First-principles data

Compound	Case	Theory	Remark	Segregation energy from the same sort of site in bulk NiAl (negative if bound) (most stable site) [eV]
W substituting for Ni at the Σ3 (111)[1-10] symmetric tilt grain boundary in CsCl-type NiAl	1.76 solute atoms per nm²	RPBE	not checked against measurements	-0.33